First-principles data

1. OH-terminated amorphous SiO2 (4.1 OH nm⁻²), reaction O-H* + O-Si(OH)3* → (O)2Si(OH)2* + H2O (condensation; following O-H* + SiCl4 → O-SiCl3* + HCl and then O-SiCl3* + H2O → O-SiCl2(OH)* + HCl and then O-SiCl2(OH)* + H2O → O-SiCl(OH)2* + HCl and then O-SiCl(OH)2* + H2O → O-Si(OH)3* + HCl; the grafted Si is bonded to one O of the surface), slab area 1.45 nm² per cell: transition-state theory on HSE06-D3(BJ)//r²SCAN+rVV10 with a CCSD(T) cluster correction (remark: not checked against measurements; one patch of a glass that a learned potential made; this method's largest rise lies between other states) log₁₀(k/s⁻¹) for barrier crossing at 100 °C -3.4, log₁₀(k/s⁻¹) for barrier crossing at 200 °C -0.2, log₁₀(k/s⁻¹) for barrier crossing at 300 °C 1.9, log₁₀(k/s⁻¹) for barrier crossing at 400 °C 3.3
2. β-Si3N4(0001) surface with 6.0 NH2/nm² and 6.0 NH/nm², reaction N-H* + AlH3(NMe3) → N-AlH2(NMe3)* + H2 (first ligand exchange), slab area 1.50 nm² per cell: transition-state theory on rev-vdW-DF2//r²SCAN+rVV10 (remark: r2SCAN+rVV10 missed its lab check on barriers) common logarithm of the rate coefficient in s⁻¹ for reaction from the adsorbed state at T = 100 °C -0.1, common logarithm of the rate coefficient in s⁻¹ for reaction from the adsorbed state at T = 200 °C 2.6, common logarithm of the rate coefficient in s⁻¹ for reaction from the adsorbed state at T = 300 °C 4.4, common logarithm of the rate coefficient in s⁻¹ for reaction from the adsorbed state at T = 400 °C 5.7
3. Si(111), with one OH on each top Si atom, reaction O-H* + SiH3(NiPr2) → O-SiH3* + HNiPr2 (first ligand exchange), slab area 1.15 nm² per cell: transition-state theory on rev-vdW-DF2//r²SCAN+rVV10 (remark: r2SCAN+rVV10 missed its lab check on barriers) common logarithm of the rate coefficient in s⁻¹ for reaction from the adsorbed state at T = 100 °C 7.6, common logarithm of the rate coefficient in s⁻¹ for reaction from the adsorbed state at T = 200 °C 8.5, common logarithm of the rate coefficient in s⁻¹ for reaction from the adsorbed state at T = 300 °C 9.1, common logarithm of the rate coefficient in s⁻¹ for reaction from the adsorbed state at T = 400 °C 9.5